monoclinic AlGaLu2O6 (No. 8)
functional: DFT (PBEsol)
mean distance from the Lu site to its first shell of neighbours: 2.191 Å

monoclinic Lu2PCl2Br (No. 10)
functional: PBE+D3(BJ)
mean distance from the Lu site to its first shell of neighbours: 2.621 Å